DFT results

DD-PBE0 on HSE06 geometries gives interstitial Pt (Ptᵢ) in beta-silicon nitride (P6₃/m) (charge -1, spin 1/2, about C3h symmetry, nucleus: Pt with 9 N at 2.55 to 2.93 Å and 3 Si at 2.58 Å, part of the defect and with the most spin) (remark: this charge is never the stable one) an atomic spin population (Voronoi partitioning) of 0.370 electrons.